O4Tl2W in P-3m1 was studied in r²SCAN+rVV10, where its net spin moment equals 0.00 μB/atom.